Simulation summary

Ti<sub>3</sub>Mo<sub>4</sub>C<sub>7</sub> (space group R3) was studied in DFT-r2SCAN, where its formation energy equals -0.42 eV per atom.

LuNbO<sub>3</sub> (space group Amm2) was studied in DFT-r2SCAN, where its computed Kane energy of the transition across the least direct gap equals 1.16 eV.